crystal; space group; functional; birefringence δ; n
AlGeTe₃; P-31m; r2SCAN, of the electrons alone, at long wavelengths; 1.026; 3.212
ordered Mg₀.₁₂₅Zn₀.₈₇₅O; P3m1; r2SCAN, of the electrons alone, at long wavelengths; 0.013; 2.011